First-principles data

Crystal & Space group & Case & Method & Result \\
\hline
Ga5As3Sb2 & R3m & +1.2% biaxial strain in the (11-20) plane & PBEsol & lattice constant a 4.171 Å; lattice constant c 51.15 Å; density 5.335 g/cm³; mean distance to the nearest neighbour 2.513 Å; shortest distance from As to its first shell of neighbours 2.461 Å; longest distance from As to its first shell of neighbours 2.530 Å \\
GaAl$_{3}$B$_{2}$N$_{6}$ & P3m1, #156 & - & PBE & lattice constant a 2.979 Å; lattice constant c 14.54 Å; density 3.809 g/cm³; mean distance to the nearest neighbour 1.735 Å \\
LaCuAl$_{3}$ & I4mm, #107 & - & PBE & lattice constant a 4.292 Å; lattice constant c 10.75 Å; density 4.753 g/cm³; mean distance to the nearest neighbour 2.612 Å \\
In$_{3}$AlGaAs$_{5}$ & Cm, #8 & - & PBEsol & lattice constant a 21.71 Å; lattice constant b 4.181 Å; lattice constant c 5.919 Å; density 5.240 g/cm³; mean distance to the nearest neighbour 2.509 Å; β of the conventional cell 105.8 ° \\
ordered MoS$_{1.5}$Se$_{0.5}$ & P2$_{1}$/m, #11 & -2.4% equibiaxial strain in (001) & r2SCAN+D3(BJ) & lattice constant a 5.408 Å; lattice constant b 3.124 Å; lattice constant c 12.68 Å; density 5.690 g/cm³; mean distance to the nearest neighbour 2.404 Å; shortest distance from Se to its first shell of neighbours 2.506 Å \\
HfTiGe$_{2}$O$_{8}$ & Immm, #71 & - & PBE & lattice constant a 5.986 Å; lattice constant b 6.527 Å; lattice constant c 6.633 Å; density 6.402 g/cm³; mean distance to the nearest neighbour 1.948 Å \\
SnGeSi$_{4}$N$_{8}$ & Pm, #6 & - & PBE & lattice constant a 7.885 Å; lattice constant b 3.037 Å; lattice constant c 7.964 Å; density 4.149 g/cm³; mean distance to the nearest neighbour 1.772 Å; β of the conventional cell 119.3 ° \\
Zr2Sn2S7Se & P3m1 & at 2 GPa & r2SCAN+D3(BJ) & lattice constant a 3.650 Å; lattice constant c 22.97 Å; density 4.532 g/cm³; mean distance to the nearest neighbour 2.564 Å; shortest distance from Se to its first shell of neighbours 2.671 Å; longest distance from Se to its first shell of neighbours 2.671 Å \\